Simulation summary

formula & symmetry & case & theory & remark & classical capture barrier from the configuration-coordinate curves (hole capture at charge +2) [eV] \\
\hline
monoclinic HfO2 & P21/c & interstitial B, net spin 0 μB at charge +3 and 1 μB at charge +2, in a metastable form at charge +3 & HSE & one charge is never the lowest (negative U); the host also self-traps holes; such barriers missed their lab check, and real ones can be far lower & 0.75 \\